Compound & Case & Functional & Remark & Result \\
\hline
indium gallium oxide (amorphous, 1 In per 1 Ga) & In atom (bonded to 4 O; 3.81 Å from the defect) at an O vacancy holding two H (charge 0; as two H on metals; the missing O was bonded to 2 In and 2 Ga; nearest metals Ga at 2.2 Å, Ga at 2.2 Å, In at 2.3 Å, In at 2.8 Å and In at 3.4 Å) & r2SCAN meta-GGA & such values missed their lab check, which had only other elements; a learned potential made the glass; the sign means little, as η is near 1 & quadrupole coupling constant C_Q of ¹¹⁵In 231 MHz; quadrupole asymmetry parameter η 0.91 \\
indium zinc oxide (amorphous, 2 In per 1 Zn) & In atom (bonded to 5 O at 2.04 to 2.33 Å), defect-free, quenched sample 3 & HSE06 on r2SCAN geometries & such values missed their lab check, which had only other elements; a learned potential made the glass & quadrupole coupling constant C_Q of ¹¹⁵In -252 MHz \\